With at 0 K, r2SCAN, we obtain for cubic Al₃Ba₃N₅ (P2₁3) a maximum clamped Pockels coefficient r^S of 3.15 pm/V, a n³r^S in the optimum orientation of 42.0 pm/V and a maximum clamped EO figure of merit n³r/εr (εr in the field direction) of 2.43 pm/V.
With at 0 K, r2SCAN, we obtain for monoclinic Bi₄La₂O₉ (C2) a maximum clamped Pockels coefficient r^S of 8.14 pm/V, a maximum clamped EO figure of merit n³r/εr (εr in the field direction) of 3.46 pm/V and a n³r^S in the optimum orientation of 107.3 pm/V.
Calculations on LiMg2Si4As7 (P21) with at 0 K, LDA yield a maximum clamped Pockels coefficient r^S of 3.41 pm/V, a largest n³r at constant strain of 129.5 pm/V and a maximum clamped EO figure of merit n³r/εr (εr in the field direction) of 9.60 pm/V.
With at 0 K, r2SCAN+rVV10, we obtain for InSe3 (P1) a maximum clamped Pockels coefficient r^S of 9.68 pm/V, a largest n³r at constant strain of 213.0 pm/V and a best-direction ratio of clamped n³r to the dielectric constant along the field of 22.81 pm/V.
With at 0 K, r2SCAN, we obtain for orthorhombic KGeTaO₅ (Pna2₁) a maximum clamped Pockels coefficient r^S of 11.45 pm/V, a n³r^S in the optimum orientation of 74.1 pm/V and a maximum clamped EO figure of merit n³r/εr (εr in the field direction) of 2.98 pm/V.
With at 0 K, r2SCAN+rVV10, we obtain for triclinic MoVNaO₆ (P1) a maximum clamped Pockels coefficient r^S of 82.45 pm/V, a largest n³r at constant strain of 1075.9 pm/V and a best-direction ratio of clamped n³r to the dielectric constant along the field of 24.08 pm/V.
With at 0 K, r2SCAN, we obtain for Na4GaAlTa2O10 (Pmc21) a maximum clamped Pockels coefficient r^S of 27.37 pm/V, a maximum clamped EO figure of merit n³r/εr (εr in the field direction) of 6.39 pm/V and a n³r^S in the optimum orientation of 189.5 pm/V.
With at 0 K, the Pockels tensor, we obtain for β-V₂O₅ (P2₁/m) a maximum clamped Pockels coefficient r^S of 0.00 pm/V, a best-direction ratio of clamped n³r to the dielectric constant along the field of 0.00 pm/V and a largest n³r at constant strain of 0.00 pm/V.
With at 0 K, r2SCAN, we obtain for rhombohedral InBa₂NaTe₃ (R3m) a maximum clamped Pockels coefficient r^S of 8.60 pm/V, a largest n³r at constant strain of 131.0 pm/V and a maximum clamped EO figure of merit n³r/εr (εr in the field direction) of 10.51 pm/V.
With at 0 K, r2SCAN, we obtain for monoclinic Ag₂LiSbSeS₃ (Pc) a maximum clamped Pockels coefficient r^S of 7.72 pm/V, a largest n³r at constant strain of 137.2 pm/V and a best-direction ratio of clamped n³r to the dielectric constant along the field of 14.66 pm/V.
Calculations on rhombohedral InBaLiTe₂ (R3m) with at 0 K, r2SCAN yield a maximum clamped Pockels coefficient r^S of 9.56 pm/V, a largest n³r at constant strain of 149.5 pm/V and a maximum clamped EO figure of merit n³r/εr (εr in the field direction) of 13.38 pm/V.
Calculations on RbTaVO5F (Cc) with at 0 K, r2SCAN yield a maximum clamped Pockels coefficient r^S of 61.47 pm/V, a maximum clamped EO figure of merit n³r/εr (εr in the field direction) of 14.20 pm/V and a n³r^S in the optimum orientation of 507.1 pm/V.